With PBEsol ΔSCF on HSE06 geometries, we obtain for an In atom (bonded to 5 O at 2.07 to 2.24 Å; 3.1 Å from the defect's centre; 3.3 Å into the amorphous In2O3 from the interface) at an O vacancy with added N (charge +4; spin moment 1 μB; 0.3 Å into the amorphous In2O3 from the interface) in a stack of non-crystalline HfO2 layer over a non-crystalline In2O3 underlayer (remark: atoms' shifts narrowly missed their lab check; one small model of the interface; includes a wider rearrangement of the stack; atoms move off their sites) an initial-state part of the In 3d shift (relative to the mean line inside the amorphous In2O3 without the defect) of 0.39 eV and a final-state (screening) part of the In 3d shift (relative to the mean line inside the amorphous In2O3 without the defect) of -0.04 eV.
Calculations on In on Ge's site next to a vacancy of Ge in diamond-cubic Ge (Fd-3m) (at the measured lattice, charge -1, atom: In with 6 Ge at 2.83 to 2.88 Å, part of the defect) with r2SCAN ΔSCF (remark: such values missed their lab check, which had only other elements; the ground state's spin is unsure; one k-point can split like atoms by about 0.3 eV) yield an initial-state part of the In 3d shift (relative to In on Ge's site at charge -1) of 0.45 eV.